At the GGA-PBEsol level, Al1 In1 Lu2 O6 in P21/c, No. 14 shows an average electron effective mass of 0.37 m_0.
According to r²SCAN, CaAuAs in P-6m2 has an average DOS within approximately ±0.2 eV of the Fermi level of 0.235 states/eV per atom and an average vF of 4.455 10⁵ m/s.
At the GGA-PBEsol level, ordered AlAs0.6Sb0.4 in R3m, No. 160 shows a hole effective mass (harmonic mean over directions) of 0.217 m_0, a Hill-averaged shear modulus GH of 34.23 GPa, a Hill-averaged Young's modulus of 86.89 GPa, an elastic tensor component C11 of 113.8 GPa and an elastic tensor component C12 of 39.06 GPa.
At the GFN1-xTB (tight binding) level, Cd1 Pb6 S1 Te6 in R3m, No. 160 shows a compression modulus of 68 GPa.
According to HSE, Sc3HfN4 in Cmmm has a lowest q = 0 optical phonon frequency ν_opt (minus sign if imaginary) of 166.5 cm⁻¹.
At the PET-OMAD-S+D3(BJ) (machine-learned potential) level, rutile tin(IV) oxide (+2% biaxial strain in the (100) plane) shows an E_strained − E_unstrained of 7.170 meV atom⁻¹ and a half-trace of the in-plane stress tensor (compression negative) of 4.889 GPa.
According to optPBE-vdW, NiCu2 in I4/mmm (remark: without LO-TO splitting) has a maximum zone-center phonon frequency (no LO-TO splitting) of 237 cm⁻¹.
According to r²SCAN, Be2 Se3 Zn1 in Cc, No. 9 (+1.2% biaxial strain in the (001) plane) has a static k value of 8.
At the r²SCAN+SOC level, Ga2 In1 N1 Sb2 in Imm2, No. 44 shows an atomic volume of 23 A^3/atom.
According to HSE, Hf3 Ni2 Ta1 in Fmm2, No. 42 has an atomic volume of 17 A^3/atom.
At the HSE level, ordered Cs0.5Rb1.5Te in P-4m2, No. 115 shows a calculated direct band gap of 2.614 eV.
At the GGA-PBEsol level, Fe1 Mn2 Ta3 in P4/mmm, No. 123 shows a calculated bandgap energy of 0.0 eV.